compound; symmetry; method; CBM effective mass [m₀]
C15H17NO; P21; r2SCAN+rVV10; 4.30
lithium barium indium oxide (LiBaInO3); P21/m, monoclinic; r²SCAN; 0.40
DyMo2SbO9; C2/c; r²SCAN; 2.70
barium rhodium hydride (Ba3Rh2H12); P-3m1, trigonal; r²SCAN; 1.00
Na2CoF4; Pbam; r2SCAN+U; 39.00
Fr2BaP2O6; R-3m; r²SCAN; 0.49
CoCrCl6; C2; r2SCAN+U+rVV10; 5.40
HoB6O9(OH)3; R3c; r²SCAN; 0.73